Computed values

According to mTASK, CsRbPbZn2S4 (Cm, monoclinic) has a me* of 0.49 m_0.
According to TASK, NaLiBe2P2 (P-3m1, trigonal) (remark: doubtful) has a me* of 0.48 m_0.
At the DFT-r2SCAN level, Sr2Cu2SSeF2 (P4mm, tetragonal) shows a me* of 0.32 m_0.
At the DFT-PBEsol level, AgTlSiSe4 (I-4) shows a me* of 0.08 m_0.